Calculated properties

The (100) surface of InAlP2 [P-4m2] (ending in InP over AlP, from the bulk band edges) was studied in HSE06, where its electron affinity equals 3.44 eV.

Within r2SCAN, the (001) face of sarabauite CaSb10O10S6 (top layer O, then S, from the bulk band edges) is found to have an electron affinity of 3.85 eV.

Within HSE06, the (100) surface of Cu5Sc5O13 [P1] (ending in Cu over O, from the bulk band edges) is found to have an electron affinity of 4.87 eV.

The (001) face of lanthanum chromium selenide LaCrSe3 [Pnma, #62] (top layer Se, then La, from the bulk band edges) was studied in r2SCAN, where its electron affinity equals 4.16 eV.

The (112) surface of scheelite LuNbO4 [I41/a] (ending in O over 2 O, from the bulk band edges) was studied in r2SCAN, where its electron affinity equals 3.60 eV.

The (100) face of NaCu(SO4)F [C2/c, #15] (top layer O, then O and NaCuSF, from the bulk band edges) was studied in HSE06, where its electron affinity equals 4.30 eV.

The (110) face of SnP2O6 [P2_1/c, #14] (top layer O, then O, P, 3 O, PO, SnO, PO and P, from the bulk band edges) was studied in HSE06, where its electron affinity equals 2.53 eV.

The (001) surface of Ba2BiSbO6 [C2/m] (ending in half a plane of Bi over O, from the bulk band edges) was studied in r2SCAN, where its electron affinity equals 1.20 eV.